Simulation summary

As measured, unstrained ZnO (P63mc) has a Poisson's ratio of 0.348 (ceramic, 298 K, 1.8% porosity) and a transverse speed of sound of 2.84 km/s (293 K). As measured, unstrained ZnO (hexagonal, point group 6mm, P63mc) has a longitudinal speed of sound of 6400 m/s (single crystal, extensional mode). As measured, unstrained ZnO (wurtzite, P63mc) has a Debye temperature of 416 K (extrapolated to 0 K). DFT (PBEsol) predicts that ZnO (R-3m) (in the unit cell of NiO) has an elastic stiffness constant C<sub>44</sub> of 108.9 GPa, a Hill-averaged Poisson ratio of 0.356, a longitudinal acoustic velocity (polycrystalline average) of 7.444 km/s, a polycrystalline transverse sound velocity of 3.515 km/s and a Debye temperature Θ<sub>D</sub> from the average sound velocity of 571.6 K.

Measurements on unstrained CuBi (NiAs type, P63/mmc) find a band gap of 0 eV (a metal, no gap). revPBE predicts that CuBi (R-3m) (in the unit cell of CuIn) has a theoretical band gap E<sub>g</sub> of 0.0 eV.

r2SCAN meta-GGA gives NbWO4 (Pmn21) (remark: doubtful: it includes the strain energy of another functional's geometry) a formation energy per atom of -2.3 eV/atom.

MACE-MPA-0 (machine-learned potential) predicts that CrCoNi<sub>2</sub>B<sub>4</sub> (Pm) has a volume per atom of 8 Å³ per atom.